First-principles data

Ni incorporated on the Mg sublattice in magnesium metagermanate ilmenite (sublattice concentration 1/8) was studied in WC, where its cell spin magnetic moment equals 2 Bohr magnetons and its maximum atom-resolved spin moment equals 1.580 Bohr magnetons.
Within PET-OMAD-S (machine-learned potential), InAu5Sb2 in P21/m (remark: without LO-TO splitting) is found to have a highest phonon wavenumber at q = 0 (without LO–TO splitting) of 150 cm^-1.
The (100) surface plane of barium ruthenium iridium arsenide BaRuIrAs2 in I-4m2 (t_film = 8.2 Å) was studied in r²SCAN+SOC, where its electronic density of states near the Fermi level (within about 0.2 eV) equals 0.543 states/eV per atom.
Within SevenNet-l3i5 (machine-learned potential), a neutral Pt vacancy in Fe-Pt-Cu compound FePtCu2 in P4mm (32-site supercell, all Δμ = 0 relative to the elemental phases) (remark: doubtful: it relaxed to a cell whose proportions differ from the given one's by over 8%) is found to have a defect formation energy of 1.65 eV.
Within HSE06 hybrid DFT, Y3Si in Pnma is found to have an electronic density of states near the Fermi level (within about 0.4 eV) of 0.851 states/eV per atom.
Al substituting for Cd (next to 4 Te) in Cd4ZnSeTe4 in I-4m2 (1 in 20) was studied in MACE-MPA-0 (machine-learned potential), where its substitution energy E_sub equals 0.41 eV.
Within BLYP, Ge incorporated on the In sublattice in Mg-Ni-In compound Mg2Ni3In3 in P63/mcm (sublattice concentration 1/12) is found to have an electronic density of states near the Fermi level (within about 0.4 eV) of 0.376 states/eV per atom.
A (001) thin film of Hf-Ag compound HfAg (thickness ≈ 13 Å) was studied in DFT-LDA, where its E_vac − E_F equals 4.34 eV.
The (010) surface plane of Ti5WGe2Si2 in Cmmm (t_film = 4.4 Å) was studied in HISS, where its electronic density of states near the Fermi level (within about 0.2 eV) equals 0.227 states/eV per atom.
Te incorporated on the S sublattice in tantalum gold sulfide Ta14AuS2 in R-3 (sublattice concentration 1/4) was studied in HSE06 hybrid DFT, where its electronic density of states near the Fermi level (within about 0.4 eV) equals 0.496 states/eV per atom.
Sn incorporated on the Al sublattice (site 4 of 6) in Al3As2Sb in Pm (sublattice concentration 1/12) was studied in HSE06 hybrid DFT, where its calculated largest spacing between adjacent energy levels near the Fermi level equals 0.630 eV and its calculated ε(lowest unoccupied) − ε(highest occupied) equals 0.000 eV.
Within r2SCAN meta-GGA, the (010) surface plane of titanium cobalt silicide TiCoSi in P21/m (t_film = 3.6 Å) (remark: doubtful) is found to have an electronic density of states near the Fermi level (within about 0.2 eV) of 0.617 states/eV per atom, a spin polarization around the Fermi energy of 3.60 % and a maximum atom-resolved spin moment of 0.773 Bohr magnetons.
Within HSE06 hybrid DFT, the (100) surface plane of Au-In compound Au5In2 in C2/c (t_film = 13.1 Å) is found to have an E_vac − E_F of 4.47 eV.
the Sr-Ag-Ga-Sn compound SrAg2GaSn in Imm2 was studied in r2SCAN meta-GGA, where its electronic density of states near the Fermi level (within about 0.4 eV) equals 0.398 states/eV per atom.
The (100) surface of Ca4Sb2N in I4/mmm (9.5 Å film) was studied in DFT (PBEsol), where its surface formation energy equals 0.80 J/m2.
Within PBEsol+DMFT, Ir incorporated on the Ni sublattice (site 1 of 2) in strontium nickel oxide SrNi4O8 in R-3m (sublattice concentration 1/8) is found to have a largest persistent d-electron local moment in the paramagnet of 1.709 Bohr magnetons and a maximum equal-time d-shell moment of 1.797 Bohr magnetons.
Li4Y3LuPt4Ge4 in P-43m was studied in DFT (PBEsol), where its hole effective mass (harmonic mean over directions) equals 0.241 m_e and its energy of mixing ΔE_mix (reference states: LiLuPtGe and LiYPtGe, both in space group F-43m) equals 0.023 meV atom⁻¹.
In2Ga4P3Sb3 in P3m1 was studied in MACE-MPA-0+D3(BJ) (machine-learned potential), where its bulk elastic modulus equals 58 GPa.
Pb substituting for Sb in LiCu2SbSe4 in I-42m (1 in 4) was studied in r2SCAN meta-GGA, where its unit cell dimension a equals 5.751 Å, its lattice constant c equals 11.40 Å, its average bond length at the dopant site (4 nearest neighbors) equals 2.672 Å and its relative variation of the volume per atom equals 0.259 %.
Within r2SCAN meta-GGA, zinc indium sulfide in P-42m is found to have an E_form of -0.84 eV atom⁻¹.
Within vdW-DF3-opt1, Bi substituting for Ta in TaPt2Se6 in P-3m1 (1 in 4) is found to have an electronic density of states near the Fermi level (within about 0.4 eV) of 0.244 states/eV per atom.
the Nb-Ni-Al compound NbNi2Al in P63/mmc was studied in r2SCAN meta-GGA, where its electronic density of states near the Fermi level (within about 0.2 eV) equals 0.561 states/eV per atom.
Within DFT (PBEsol), a neutral O vacancy (4-fold site) in LiNi2IO6 in R3 (periodic cell with 40 atoms) is found to have a cell spin magnetic moment of 0.000 Bohr magnetons and a maximum atom-resolved spin moment of 1.280 Bohr magnetons.
A neutral Fe vacancy in Fe-Co-Al compound FeCo4Al5 in P4/mmm (40-site supercell, all Δμ = 0 relative to the elemental phases) was studied in r2SCAN meta-GGA (remark: doubtful), where its defect formation energy equals 0.36 eV.